orthorhombic Pb4SeTe2S (Cmmm) was studied in B1WC (remark: doubtful: it includes the strain energy of another functional's geometry), where its alloy formation enthalpy from the Cmmm parent compounds Pb4SeTe3 and Pb4SeS3 equals 53.50 meV atom⁻¹.